Formula, System, Method, Remark, "Log10 of the equilibrium fractional coverage by the intact molecule, ignoring reactions (250 °C)"
bare TiN(100), "(1-ethyl-1,4-cyclohexadiene)(ethylbenzene)ruthenium adsorbed on a full inhibitor layer of butanethiol (bound by BuSH → C4H9S* + ½ H2; 5.6 per nm²), less one molecule per cell,, 1.78 nm² cell, gas at 10 Pa", transition-state theory on rev-vdW-DF2//r²SCAN+rVV10, not checked against measurements; the reference layer relaxed to a lower form; with estimated vibrations, -10.6
clean (110) facet of Mo, "bis(ethylbenzene)molybdenum adsorbed on a full inhibitor layer of bis(dimethylamino)dimethylsilane (bound by SiMe2(NMe2)2 → SiC6H17N2* + ½ H2; 2.0 per nm²), 1.54 nm² periodic slab, gas held at 10 Pa", transition-state theory on rev-vdW-DF2//r²SCAN+rVV10, not checked against measurements; a structure isn't fully relaxed; with estimated vibrations, -8.3
methylated amorphous SiO2 with 2.8 Si-CH3/nm² and 1.4 OH/nm² (model of SiOCH), "acetic acid adsorbed, 1.45 nm² periodic slab, gas held at 10 Pa", transition-state theory on ωB97M-V//r²SCAN+rVV10, "not checked against measurements; a lower, reacted state exists; one patch of a glass that a learned potential made; the slab may have a lower form", -5.5
amorphous Si3N4 with 4.3 NH2 and 4.3 NH per nm², "Si2H6 adsorbed, 1.16 nm² cell, gas at 10 Pa", transition-state theory on rev-vdW-DF2//r²SCAN+rVV10, not checked against measurements; one patch of a glass that a learned potential made; the slab has a lower form, -8.1
clean (110) facet of W, "tetrakis(dimethylamido)hafnium adsorbed on a full inhibitor layer of methoxytrimethylsilane (bound by SiMe3(OMe) → SiC4H11O* + ½ H2; 2.7 per nm²), less one molecule per cell,, 1.48 nm² periodic slab, gas held at 10 Pa", transition-state theory on rev-vdW-DF2//r²SCAN+rVV10, not checked against measurements; its electronic state is in doubt; with estimated vibrations, -6.8
clean (0001) facet of Ru, "bis(ethylcyclopentadienyl)ruthenium adsorbed on a full inhibitor layer of trimethylamine (bound by NMe3 → C3H8N* + ½ H2; 3.2 per nm²), less one molecule per cell,, 1.57 nm² periodic slab, gas held at 10 Pa", transition-state theory on optB88-vdW//r²SCAN+rVV10, not checked against measurements; with estimated vibrations, -4.7
amorphous Al2O3 with 7.2×10¹⁴ OH/cm², "tricarbonyl(trimethylenemethane)ruthenium adsorbed on a full inhibitor layer of (dimethylamino)trimethylsilane (bound by SiMe3(NMe2) + H* → SiC3H9* + C2H7N; 2.7 per nm²), 1.11 nm² periodic slab, gas held at 10 Pa", transition-state theory on ωB97M-V//r²SCAN+rVV10, not checked against measurements; one patch of a glass that a learned potential made; the slab has a lower form; with estimated vibrations, -7.6
amorphous TiO2 with 4.1×10¹⁴ OH/cm², "tricarbonyl(trimethylenemethane)ruthenium adsorbed on a full inhibitor layer of butylphosphonic acid (bound by BuPO3H2 + OH* → PC4H10O3* + H2O; 3.4 per nm²), 1.46 nm² periodic slab, gas held at 10 Pa", transition-state theory on optB88-vdW//r²SCAN+rVV10, not checked against measurements; one patch of a glass that a learned potential made; with estimated vibrations, -5.3